DFT results

Compound; Functional; Aluminum-fluorine distance in the activated complex (bond being broken) [angstrom]; Transition-state imaginary-mode wavenumber with immobile slab atoms, sign dropped [cm⁻¹]; net Bader charge of the adsorbate at the transition state [e]; Zero-point energy correction to the forward activation energy [eV]
Al(C₂H₅)₂F(ads) → Al(C₂H₅)₂(ads) + F(ads) on Al-terminated NiAl(100); rev-vdW-DF2; 2.90; 78; -1.50; -0.03